DFT results

CAM-B3LYP run on Sr2ScAgO4 (P4/mmm) finished: theoretical band gap E_g = 6.34 eV
HSE06 run on Nd3BaN (Pm-3m) finished: theoretical band gap E_g = 0.00 eV
AM05 run on BaSrBi2S5 (Cm) finished: theoretical band gap E_g = 1.26 eV
r²SCAN run on ordered Na2CdSTe0.5Se0.5 (Cm) finished: theoretical band gap E_g = 1.63 eV
HSE06 run on Mg3Y3AuSi2 (P-62m) finished: theoretical band gap E_g = 0.00 eV
DD-r²SCANH run on GaAl2As3 (P31m), lattice parameters set to GaAl2P3 values finished: theoretical band gap E_g = 2.25 eV
HSE06 run on MoPt (P4/mmm) finished: theoretical band gap E_g = 0.00 eV
HSE06+D3(BJ) run on ZnAl2SnO6 (P-3m1) finished: theoretical band gap E_g = 0.63 eV
HSE06 run on Ta2V2CN3 (Pm) finished: theoretical band gap E_g = 0.00 eV
LDA run on LiIn5 (P4/mmm) finished: theoretical band gap E_g = 0.00 eV
TM run on indium bismuthide (InBi) (P4/nmm) (remark: doubtful: it relaxed to a cell whose proportions differ from the given one's by over 8%) finished: theoretical band gap E_g = 0.00 eV
r²SCAN run on Ga3NPBi (P1) finished: theoretical band gap E_g = 0.00 eV
r²SCANh run on In2Ga2As3P (C2) finished: theoretical band gap E_g = 1.13 eV
HSE06 run on Sr2LaCu (P4mm), lattice parameters set to Ca2LaCu values finished: theoretical band gap E_g = 0.00 eV
HSE12 run on HfPd2 (Fddd) finished: theoretical band gap E_g = 0.00 eV
HSE12s run on LaCo2Sb2 (Fmmm) (remark: doubtful: it relaxed to a cell whose proportions differ from the given one's by over 8%) finished: theoretical band gap E_g = 0.00 eV